DFT results

With r2SCAN with HSE06 band edges, we obtain for an interstitial H atom in Nb2O2(Se2O5)(SeO3)2 (Pc) (in the growth that favours it most) an E_form at the VBM (q = +1) of -1.47 eV and an E_form at the VBM (q = -1) of 4.25 eV.
Calculations on a neutral missing O atom in LaBiO4 (P2_1/c) (site 4e at 0.43 0.1 0.81, O-rich) with r²SCAN yield an unrelaxed formation energy E_f of 2.13 eV and a change in total magnetic moment of 0.0 μ_B.
Calculations on the TbIr4B4(110) surface (P4_2/n) (terminated by IrB over IrB and, on the other side, terminated by Ir over B) with r²SCAN yield a mean specific surface energy of 2.22 J/m² and a mean tensile surface stress averaged over in-plane directions of 0.9 N/m.
Calculations on a native Ta interstitial in HoTaO4 (C2/c) with HSE06 (remark: further charges may be stable; 4f levels left out) yield a (0/−) CTL above the VBM of 4.70 eV and a (0/−) CTL below the CBM of 1.02 eV.
Calculations on a missing In atom in Y2ScInS6 (R3) (in the growth that favours it most) with r2SCAN with HSE06 band edges (remark: further charges may be stable) yield an E_form at the VBM (q = +3) of 0.33 eV, an E_form at the VBM (q = +2) of 1.00 eV, an E_form at the VBM (q = +1) of 1.25 eV, an E_form at the VBM (q = -1) of 3.51 eV and an E_form at the VBM (q = -3) of 6.04 eV.
With HSE06, we obtain for substitutional Au paired with substitutional P in diamond cubic Si (Fd-3m) a net spin moment at charge +1 of 1 μ_B and a net spin moment at charge -1 of 1 μ_B.
Calculations on an interstitial H atom in double perovskite Sr2MgWO6 (I4/m) with r2SCAN with HSE06 band edges (remark: further charges may be stable) yield a (+/0) CTL above the VBM of 3.60 eV and a (+/0) CTL below the CBM of 0.86 eV.
Calculations on the Sc5Si3(10-11) surface (P6_3/mcm) (terminated by a half-occupied layer of Sc over Si) with r²SCAN yield a direction-averaged surface stress (tensile positive) of 1.0 N/m.
With r2SCAN+rVV10, we obtain for Na2TcI8 (C2/m) an IE (monolayer) of 6.36 eV, a depth of the monolayer conduction band minimum below the vacuum level of 5.08 eV, a geometric thickness of one layer (without vdW radii) of 3.87 angstrom, an interlayer spacing in the crystal of 5.94 angstrom and a minimum interlayer atom–atom distance of 4.09 angstrom.
With HSE06, we obtain for the Ge2SeS3(20-1) surface (Cm) (terminated by S over S and 2 Ge, from the bulk band edges) an electron affinity χ of 4.3 eV.
Calculations on the (001) surface of CaFe3O(PO4)3 (P21/m) (ending in O over 3 O, from the bulk band edges) with HSE06 yield an electron affinity χ of 6.0 eV.
Calculations on a Br-on-Se substitution in monoclinic As2Se3 (site 4e at 0.13 0.62 0.6) with r2SCAN+rVV10 with HSE06 band edges yield a free-to-bound emission linewidth at 300 K (hole capture in charge state 0) of 0.35 eV.
With r²SCAN, we obtain for a statistically disordered mixed crystal of BxCr1−xAs (x = 0.933) (F-43m) an average B–As bond length of 2.08 angstrom and an average Cr–As bond length of 2.33 angstrom.
Calculations on the RhIr3(101) surface (I4/mmm) (terminated by a half-occupied layer of Rh over Ir) with r²SCAN yield a direction-averaged surface stress (tensile positive) of 3.3 N/m.
With r2SCAN with HSE06 band edges, we obtain for Si vacancy in BaCa2MgSi2O8 (P-3) a free-to-bound emission linewidth at 300 K (hole capture in charge state -4) of 0.62 eV.
Calculations on the CaNiIn2(010) surface (Cmcm) (terminated by Ca over 2 In) with r²SCAN yield an electron work function of 2.8 eV.
With r2SCAN+rVV10, we obtain for a statistically disordered mixed crystal of (SbxRh1−x)2Se3 (x = 0.9585) (Pnma) an E_f of -0.3 eV per atom.
With r2SCAN with HSE06 band edges, we obtain for N on O's site in KGeO(PO4) (Pna21) (site 4a at 0.11 0.81 0.53) a (+/0) CTL above the VBM of 0.24 eV, a (+/0) CTL below the CBM of 5.40 eV, a (0/−) CTL above the VBM of 2.49 eV and a (0/−) CTL below the CBM of 3.15 eV.
Calculations on a Dy-on-Cd substitution in Cd3ZnSe4 (P-43m) with HSE06 (remark: 4f levels left out) yield a (+/0) CTL above the VBM of 1.68 eV and a (+/0) CTL below the CBM of 0.02 eV.
With r²SCAN, we obtain for the (001) surface of Mg2V2O7 (P-1) (ending in O over O, Mg and V, from the bulk band edges) an electron affinity χ of 4.4 eV.
With r2SCAN with HSE06 band edges, we obtain for an interstitial H atom in Rb2Cu2TiS4 (P4_2/mcm) (remark: further charges may be stable) a free-to-bound emission linewidth at 300 K (hole capture in charge state -1) of 0.43 eV.
Calculations on the (001) surface of CuAsSe (Pbcn) (ending in Cu over AsSe and Se) with r²SCAN yield a surface energy of 0.4 J/m².
Calculations on the HgCN2(001) surface (P2_1/c) (terminated by N over N and C, from the bulk band edges) with HSE06 yield an ionisation energy of 5.7 eV.
Calculations on an interstitial H atom in Cs2HfF6 (P-3m1) with HSE06 yield a (+/−) CTL above the VBM of 6.41 eV and a (+/−) CTL below the CBM of 3.17 eV.
With r²SCAN, we obtain for Cl migration by the vacancy mechanism in LaAlO3 (R-3c) (rhombohedral, on O's site, paired with a vacancy of O, charge +3) (remark: The guest and the vacancy have formal charges of one sign, so they may repel, and be kept together only by the definition) a 3D migration energy barrier Em of 0.95 eV and a highest TS energy among impurity hops of 0.95 eV.
Calculations on a pair of Ge_N and N_Ge antisite defects in α-Ge3N4 (charge: 0) with r²SCAN (remark: ends as another defect, in which an exchanged atom lies far from the site that it was given) yield a formation energy of a close antisite pair of 6.84 eV.
With r²SCAN, we obtain for the MgTiIrAl(100) surface (F-43m) (terminated by a half-occupied layer of TiAl over MgIr, from the bulk band edges) an electron affinity χ of 2.4 eV.
With r²SCAN, we obtain for the Zr3WN6(130) surface (Cmc2_1) (terminated by N over Zr and N) an E − E_VBM of occupied surface states of 0.52 eV and a direction-averaged surface stress (tensile positive) of 0.0 N/m.
Calculations on a B-on-C substitution paired with a P-on-Si substitution in 4H-SiC (P6_3mc) with HSE06 yield a pair binding energy for Fermi energy at the valence band edge (energy released on pairing) of 0.63 eV, a pair binding energy for Fermi energy at mid-gap (energy released on pairing) of 1.21 eV, a pair binding energy for Fermi energy at the conduction band edge (energy released on pairing) of 1.21 eV and a pair binding energy for neutral pair from neutral constituents (energy released on pairing) of 3.76 eV.
With r2SCAN with HSE06 band edges, we obtain for a missing Se atom in MgBeSe2 (I-42d) (remark: further charges may be stable) a (2+/+) CTL above the VBM of 1.77 eV, a (2+/+) CTL below the CBM of 1.88 eV, a (+/0) CTL above the VBM of 2.05 eV, a (+/0) CTL below the CBM of 1.60 eV, a (0/2−) CTL above the VBM of 3.63 eV and a (0/2−) CTL below the CBM of 0.02 eV.
Calculations on a neutral missing Te atom in hexagonal GeSb2Te4 (site 6c at 0 0 0.13, Te-rich) with r2SCAN+rVV10 yield a change in total magnetic moment of 0.0 μ_B.
Calculations on interstitial Ca diffusion in wurtzite AlN (q=+2) with r²SCAN yield a barrier to migration along the (0 0 1) plane of 0.72 eV and an activation barrier for 3D migration (upper bound) of 2.07 eV.